First-principles data

HSE06+SOC run on CaLaON (P4/mmm), holes finished: maximum PF/τ at 300 K = 6.1 ×10¹⁰ W/(m K² s), maximum PF/τ at 600 K = 26 ×10¹⁰ W/(m K² s), maximum PF/τ at 900 K = 59 ×10¹⁰ W/(m K² s)